Simulation summary

ordered Si0.5Ge0.5C, freestanding sheet | HSE06 (remark: doubtful: it includes the strain energy of another functional's geometry) | ΔE_mix vs. isostructural 2D SiC and 2D GeC 6.223 meV per atom